Computed values

[DFT-r2SCAN] rhombohedral Sc₄PdInAl₂ intermetallic [R-3m]: interband ε2 (0.5 eV) = 36, interband ε2 (0.75 eV) = 30, interband ε2 (1 eV) = 29, interband ε2 (1.25 eV) = 23, interband ε2 (1.5 eV) = 22, interband ε2 (2 eV) = 17
[DFT-r2SCAN] tetragonal Sr₂CuIn₈ intermetallic [P4/mmm]: interband ε2 (0.5 eV) = 111, interband ε2 (0.75 eV) = 81, interband ε2 (1 eV) = 47, interband ε2 (1.25 eV) = 46, interband ε2 (1.5 eV) = 35, interband ε2 (2 eV) = 17
[DFT-r2SCAN] tetragonal Zr₂RuGa₈ intermetallic [P4/mmm]: interband ε2 (3 eV) = 17, interband ε2 (5 eV) = 12
[DFT-r2SCAN] Y3IrSi3 [C2/m]: interband ε2 (0.5 eV) = 56, interband ε2 (0.75 eV) = 32, interband ε2 (1 eV) = 23, interband ε2 (1.25 eV) = 19, interband ε2 (1.5 eV) = 15, interband ε2 (2 eV) = 12
[DFT-r2SCAN] trigonal gadolinium aluminum silicide GdAl₂Si₂ [P-3m1]: interband ε2 (3 eV) = 17, interband ε2 (5 eV) = 12
[DFT-r2SCAN] rhombohedral Ca₃Ag₃Au intermetallic [R-3]: interband ε2 (0.5 eV) = 81, interband ε2 (0.75 eV) = 56, interband ε2 (1 eV) = 46, interband ε2 (1.25 eV) = 26, interband ε2 (1.5 eV) = 16, interband ε2 (2 eV) = 9.7
[DFT-r2SCAN] SrPt2 [Fd-3m]: interband ε2 (3 eV) = 9.0, interband ε2 (5 eV) = 7.5
[DFT-r2SCAN] tetragonal La₂Rh₄PdSn₃ intermetallic [P-4m2]: interband ε2 (3 eV) = 13, interband ε2 (5 eV) = 6.8
[DFT-r2SCAN] tetragonal scandium nickel rhodium boride Sc₂Ni₂Rh₄B [I4/mmm]: interband ε2 (0.5 eV) = 45, interband ε2 (0.75 eV) = 35, interband ε2 (1 eV) = 22, interband ε2 (1.25 eV) = 24, interband ε2 (1.5 eV) = 24, interband ε2 (2 eV) = 26
[DFT-r2SCAN] cubic titanium tin hydride Ti₃SnH [Pm-3m]: interband ε2 (0.5 eV) = 74, interband ε2 (0.75 eV) = 47, interband ε2 (1 eV) = 36, interband ε2 (1.25 eV) = 27, interband ε2 (1.5 eV) = 21, interband ε2 (2 eV) = 19
[DFT-r2SCAN] tetragonal Th₂Cu intermetallic [I4/mcm]: interband ε2 (3 eV) = 9.6, interband ε2 (5 eV) = 6.1
[DFT-r2SCAN] tetragonal strontium magnesium germanide SrMgGe [P4/nmm]: interband ε2 (3 eV) = 14, interband ε2 (5 eV) = 5.5